RuPt [P4/mmm]
functional: PBEsol+DMFT
largest local d moment surviving at long times in the paramagnet: 0.261 Bohr magnetons
largest instantaneous d-electron local moment: 1.618 Bohr magnetons
mass enhancement factor: 1.202

Nb9Fe2Ru [C2/m], -1% biaxial strain in the (001) plane
functional: PBEsol
cell volume per atom: 15.7 Å³ per atom